Simulation summary

According to G₀W₀@HSE06 with spin-orbit coupling, NaSrAs (space group P-62m) has an inversion energy by G0W0 (negative if inverted) of 1.98 eV.
According to G₀W₀@HSE06 with spin-orbit coupling, In₂SSn (space group I4̄2d, no. 122) has an inversion energy by G0W0 (negative if inverted) of 0.29 eV and a margin of the class by G0W0 of 0.29 eV.
According to G₀W₀@HSE06 with spin-orbit coupling, chalcopyrite LiInSe2 (space group I-42d) has an inversion energy by G0W0 (negative if inverted) of 3.20 eV and a margin of the class by G0W0 of 3.20 eV.
At the G₀W₀@HSE06 with spin-orbit coupling level, ordered LiSn₀.₅Si₀.₅S₂ (space group I4̄2m, no. 121) shows an inversion energy by G0W0 (negative if inverted) of 3.37 eV and a margin of the class by G0W0 of 3.37 eV.
According to G₀W₀@HSE06 with spin-orbit coupling, K2GeAs2 (space group Ibam) has an inversion energy by G0W0 (negative if inverted) of 2.29 eV and a margin of the class by G0W0 of 2.29 eV.
At the G₀W₀@HSE06 with spin-orbit coupling level, GeTe₂ (space group I4̄2d, no. 122) shows an inversion energy by G0W0 (negative if inverted) of 1.38 eV and a margin of the class by G0W0 of 1.38 eV.